Computed values

SevenNet-l3i5 (machine-learned potential) run on BiSbNb2O8 (space group Cm, No. 8), 1 + 1 superlattice finished: volume per atom = 14.6 Å^3/atom